Calculations on BaCd<sub>6</sub>Zn (P4/mmm, tetragonal) (under biaxial strain of -1% in the (110) plane) with LDA yield a cell volume per atom of 23.4 Å³ per atom.

With r²SCAN+D3(BJ), we obtain for CaGePt<sub>2</sub>Zn (P4/nmm, tetragonal) a cell volume per atom of 18.1 Å³ per atom.